r²SCAN+rVV10 with HSE06 band edges run on cubic TiPtGe(110) contacted by body-centered tetragonal In(101) (remark: this method failed a lab check: a barrier's change between two metals on one substrate) finished: ΦBn = 0.92 eV, ΦBp = 0.58 eV
r²SCAN+rVV10 with HSE06 band edges run on Fm-3m NdSe(100) on Fm-3m Rb2O(100) (remark: this method failed a lab check: a barrier's change between two metals on one substrate; 4f levels left out) finished: ΦBn = 2.07 eV, ΦBp = 0.67 eV
r²SCAN+rVV10 with HSE06 band edges run on orthorhombic YAlO3(001) contacted by bcc Nb(110) (remark: this method failed a lab check: a barrier's change between two metals on one substrate) finished: ΦBn = 2.69 eV, ΦBp = 4.66 eV
r²SCAN+rVV10 with HSE06 band edges run on cubic GaAs(110) contacted by γ′-Cu3Al(100) (remark: this method failed a lab check: a barrier's change between two metals on one substrate) finished: ΦBn = 0.64 eV, ΦBp = 0.67 eV
r²SCAN with HSE06 band edges run on CdSe(0001) contacted by W2B (remark: this method failed its lab check) finished: ΦBn = -0.46 eV, ΦBp = 1.88 eV
r²SCAN+rVV10 with HSE06 band edges run on tetragonal GeO2(100) contacted by tetragonal Ni2B(110) (remark: this method failed a lab check: a barrier's change between two metals on one substrate) finished: ΦBn = 0.43 eV, ΦBp = 3.32 eV
r²SCAN with HSE06 band edges run on PtSi on Si(111), with segregated P (remark: this method failed its lab check) finished: ΦBn = 0.28 eV, ΦBp = 0.84 eV
r²SCAN with hybrid band edges run on amorphous ZrO2 on monolayer WSe2 (remark: a learned potential made the glass; this method failed its lab check) finished: conduction band lineup (insulator measured from the semiconductor) = 1.111 eV, valence band lineup (semiconductor measured from the insulator) = 2.574 eV
r²SCAN with HSE06 band edges run on LaB6 on 3C-SiC(001) (remark: this method failed its lab check) finished: ΦBn = 0.44 eV, ΦBp = 1.78 eV
r²SCAN with hybrid band edges run on SmYO3 on a GaN substrate (remark: a learned potential made the glass; this method failed a lab check: barrier for electrons; 4f levels left out) finished: conduction band lineup (insulator measured from the semiconductor) = 1.116 eV
HSE run on N impurity on the Ge site at the Al(001)/Ge(001) interface, 1.55×10¹⁴ cm⁻² (remark: another sort of site lies lower; an idealized interface; the same calculation in r2SCAN failed its lab check) finished: electron Schottky barrier height = 0.44 eV, p-type Schottky barrier height = 0.31 eV
r²SCAN with HSE06 band edges run on α-Ga2O3(11-20) contacted by VPt2 (remark: this method failed its lab check) finished: ΦBn = 0.89 eV, ΦBp = 3.73 eV
r²SCAN run on Zn substituting for Ga at the Pd(001)/GaAs(001) interface, 1.56×10¹⁴ cm⁻² (remark: an idealized interface; this method failed its lab check on Si and Ge) finished: electron Schottky barrier height = 0.85 eV, p-type Schottky barrier height = 0.11 eV
r²SCAN with HSE06 band edges run on HfSi2 on GaSb(001) (remark: this method failed a lab check: a barrier's change between two contacts on one III–V crystal; this method failed a lab check: a barrier's change between two nitrides or other such compounds on Si or Ge) finished: ΦBn = 0.20 eV, ΦBp = 0.34 eV
r²SCAN with HSE06 band edges run on ZnO(0001) contacted by Pt2Ge (remark: this method failed its lab check) finished: ΦBn = 0.53 eV, ΦBp = 1.97 eV
r²SCAN with HSE06 band edges run on SiGe(110) contacted by HfIr3 (remark: this method failed its lab check) finished: ΦBn = 0.73 eV, ΦBp = 0.30 eV
r²SCAN+rVV10 with HSE06 band edges run on tetragonal CuAlS2(101) contacted by tetragonal Nb3Si2(100) (remark: this method failed a lab check: a barrier's change between two metals on one substrate) finished: ΦBn = 1.43 eV, ΦBp = 1.70 eV
HSE run on As substituting for Ge at the PdGe(001)/Ge(111) interface, 1.2×10¹⁴ cm⁻² (remark: an idealized interface; the same calculation in r2SCAN failed its lab check) finished: electron Schottky barrier height = 0.57 eV, p-type Schottky barrier height = 0.18 eV
r²SCAN with HSE06 band edges run on Ta on InGaP2(001) (remark: this method failed a lab check: a barrier's change between two contacts on one III–V crystal; this method failed a lab check: a barrier's change between two nitrides or other such compounds on Si or Ge) finished: ΦBn = 0.91 eV, ΦBp = 0.82 eV
r²SCAN with HSE06 band edges run on AlGaN2(10-10) contacted by Sc3RuC4 (remark: this method failed its lab check) finished: ΦBn = 1.92 eV, ΦBp = 2.27 eV
r²SCAN+rVV10 with HSE06 band edges run on orthorhombic AlInN2(100) [wurtzite (11-20)] contacted by hexagonal Sc5Ge3(10-10) (remark: this method failed a lab check: a barrier's change between two metals on one substrate) finished: ΦBn = 0.44 eV, ΦBp = 2.08 eV
r²SCAN+rVV10 with HSE06 band edges run on monoclinic Pb2O3(10-1) contacted by bcc Cs(100) (remark: this method failed a lab check: a barrier's change between two metals on one substrate) finished: ΦBn = 0.20 eV, ΦBp = 1.78 eV
r²SCAN+rVV10 with HSE06 band edges run on antimonene monolayer/Td-MoTe2 interface (remark: this method failed a lab check: a barrier's change between two contacts, against spectra) finished: ΦBn = 1.32 eV, ΦBp = 0.15 eV
r²SCAN with HSE06 band edges run on Ge(001) contacted by ZrTe3 (remark: this method failed its lab check) finished: ΦBn = 0.64 eV, ΦBp = 0.01 eV